Simulation summary

Task: estimate the DFT (r2SCAN) result for the trigonal NaCu2S2 (10-12) surface [P-3m1].
Answer: γ_surf 0.44 J m⁻²